Computed values

triclinic C8H14ClGaN6S2 [P-1, triclinic]
functional: r2SCAN+rVV10
minimum nitrogen–hydrogen bond distance d_min: 1.01 Å
minimum carbon–hydrogen bond distance d_min: 1.09 Å
minimum carbon–nitrogen bond distance d_min: 1.30 Å
minimum carbon–sulfur bond distance d_min: 1.75 Å
minimum gallium–nitrogen bond distance d_min: 2.05 Å
minimum gallium–chlorine bond distance d_min: 2.26 Å

orthorhombic La4GaCBi [Cmcm, orthorhombic]
functional: r2SCAN
solar absorptivity of the opaque material: 54 %
visible light transmittance of a 10 nm film: 31 %
width of the hyperbolic frequency range: 0.00 eV
interband ε2 averaged over 800–2500 nm: 22

monoclinic La2RuZn6 [C2/m, monoclinic]
functional: r2SCAN
cell volume per atom: 19.4 Å3/atom

monoclinic CsRb2TcBr8 [P2/m, monoclinic]
functional: HSE06
computed Eg: 0.00 eV

orthorhombic Hf2ZrCo [Cmcm, orthorhombic]
functional: r2SCAN
computed Eg: 0.00 eV

tetragonal ZrRh5Si [P4/mmm, tetragonal]
functional: r2SCAN
absorption cross section per unit volume of a small sphere in water from 400 to 700 nm: 12 μm²/μm³
absorption cross section per unit volume of a small sphere in water from 700 to 1350 nm: 4.8 μm²/μm³

fcc scandium dihydride
functional: r2SCAN
absorption cross section per unit volume of a small sphere in water from 400 to 700 nm: 18 μm²/μm³
absorption cross section per unit volume of a small sphere in water from 700 to 1350 nm: 18 μm²/μm³

triclinic Y5Co2In2 [P-1, triclinic]
functional: r2SCAN
Bader volume averaged over Y sites: 18.5 Å3
Bader volume averaged over Co sites: 27.7 Å3
Bader volume averaged over In sites: 38.8 Å3

tetragonal Ni9InSi2 [P4/mmm, tetragonal]
functional: r2SCAN
cell volume per atom: 11.1 Å3/atom

monoclinic Y2Ta4Zn3N3 [C2/c, monoclinic]
functional: r2SCAN
unscreened plasma frequency: 2.14 eV
Fermi velocity vF (rms): 2.41 ×10⁵ m/s
λ × ρ0: 27.9 ×10⁻¹⁶ Ω m²
minimum plasma frequency: 2.06 eV
maximum plasma frequency: 2.25 eV
resistivity × MFP along the best axis: 25.8 ×10⁻¹⁶ Ω m²

tetragonal Ta3Zn4 [I4/mmm, tetragonal]
functional: r2SCAN
cell volume per atom: 15.5 Å3/atom

Cr4Mn5 [I4/mmm]
functional: r2SCAN
occupation n_3d per Cr atom: 5.0
barycentre of the filled part of the Cr 3d band referenced to the Fermi energy: -2.51 eV
occupation n_3d per Mn atom: 5.6
barycentre of the filled part of the Mn 3d band referenced to the Fermi energy: -3.46 eV

orthorhombic CsAgThSe3 [Cmcm, orthorhombic]
functional: r2SCAN+rVV10 shifted to the HSE06 gap
refractive index in the long-wavelength limit: 2.41
optical permittivity ε_opt: 5.82
index of refraction at 589 nm: 2.58
Δn(λ → ∞): 0.179
Δn(589 nm): 0.242
Abbe coefficient: 10

monoclinic Zn2TaMoO6 [P2_1/m, monoclinic]
functional: r2SCAN+U
Bader volume averaged over Zn sites: 9.4 Å3
Bader volume averaged over Ta sites: 9.0 Å3
Bader volume averaged over Mo sites: 12.2 Å3
Bader volume averaged over O sites: 11.5 Å3

Ba3CaSe4 [Cmmm]
functional: r2SCAN+rVV10
hole effective mass along b: 0.72 mₑ
hole eff. mass (c direction): 0.78 mₑ
hole mass along the a-axis: 0.80 mₑ

monoclinic Li3YSc2Te6 [C2/m, monoclinic]
functional: r2SCAN shifted to the HSE06 gap+SOC
computed energy difference ΔE (absorption onset minus band gap): 0.79 eV
absorption threshold for vertical transitions at α = 10 μm⁻¹: 2.16 eV
α_dir(589 nm): 8.3 per μm
maximum theoretical PV efficiency for a 0.5-micrometer-thick absorber (direct absorption only): 12.2 %

trigonal Mg4ZnIn7 [P-3m1, trigonal]
functional: r2SCAN
electronic density of states at the Fermi level N(EF): 0.34 per eV per atom

rhombohedral Tl2VTe3O12 [R-3m, rhombohedral]
functional: r2SCAN
modulus of the V atomic spin moment with SO coupling: 0.72 μ_B

tetragonal La14AlBi [P4/mmm, tetragonal]
functional: r2SCAN
bulk elastic modulus: 30 GPa

Cu2FeGeTe4 [I-42m]
functional: r2SCAN+rVV10
B/G: 2.39
longitudinal sound velocity vL: 3.85 km s⁻¹
transverse sound velocity: 2.00 km s⁻¹
average elastic wave velocity vm: 2.23 km s⁻¹
Debye characteristic temperature: 223 K
amorphous limit of the lattice thermal conductivity: 0.49 W/mK

rhombohedral LiCmTe2 [R-3m, rhombohedral]
functional: r2SCAN+rVV10
hole eff. mass (ab plane): 1.5 mₑ
hole eff. mass (c direction): 0.34 mₑ

rhombohedral Ca2Pd7 [R-3m, rhombohedral]
functional: r2SCAN
unscreened plasma frequency: 3.27 eV
Fermi velocity vF (rms): 3.24 ×10⁵ m/s
λ × ρ0: 17.3 ×10⁻¹⁶ Ω m²
minimum plasma frequency: 3.04 eV
maximum plasma frequency: 3.38 eV
resistivity × MFP along the best axis: 16.8 ×10⁻¹⁶ Ω m²

monoclinic RuAsSe [P2_1, monoclinic]
functional: r2SCAN
electronic band gap at the r2SCAN level without SOC: 1.05 eV

monoclinic Pb3Cd2O8 [C2/m, monoclinic]
functional: r2SCAN
electron effective mass along a direction 5° from [001]: 0.19 mₑ
me* perpendicular to that axis: 0.20 mₑ